DFT results

Compound & Case & Functional & Remark & Result \\
\hline
4H-SiC & (Mg_Si + Ga_Si) complex, 4H polytype, charge -1, spin 1, on the hexagonal site of Si and the quasi-cubic site of Si, about C1 symmetry, nucleus: Ga with 4 C at 1.98 to 1.99 Å, part of the defect, 1.98 Å from the atom with the most spin & PBEsol on HSE06 geometries & the ground state is unsure; the isotropic part lacks core polarization & gallium-69 contact hyperfine constant -35.2 MHz; b(⁶⁹Ga) (axial hf term, A∥ = a + 2b) 1.57 MHz \\
CN adlayer on the Al/Cu-terminated (101) surface of θ-CuAl2 & surface cell area 1.41 nm² & rev-vdW-DF2 & not checked against measurements; the surface itself rearranges & mean energy of formation per adspecies at a surface density of 4.3 nm⁻², relative to CH4(g), NH3(g) and H2(g) 2.32 eV \\
isolated Zn atom on the clean (10-10) surface of wurtzite-phase ZnO & - & r2SCAN+rVV10 & - & minimum adatom–O distance at the TS of the lowest-barrier hop 2.26 angstrom; adatom height at the transition state of the easiest hop, relative to the clean surface's outermost atom 1.25 angstrom; Bader charge at the saddle point for the most favorable hop 0.35 e; Hirshfeld spin moment (absolute value) of the diffusing adatom at the top of the lowest hopping barrier 0.00 Bohr magnetons \\
Y2O3 (amorphous) & one N2 molecule, diffusion bottleneck in a single cell, its center 1.82 Å from the closest atom of the guest-free glass, closest contact d(N–O) = 2.18 Å & r2SCAN+rVV10 & not checked against measurements; a learned potential made the glass; bonds of the glass change; the gas is partly an ion, which semilocal DFT favours; a lower path may be missing & permeation activation energy EP (maximum along the most favorable pathway through the glass, measured from the free gas) 3.25 eV; overall diffusion barrier along the optimal minimum-energy path (MEP) through the glass, referenced to the lowest-energy site 2.49 eV; ZPE-corrected minus uncorrected permeation barrier 0.07 eV \\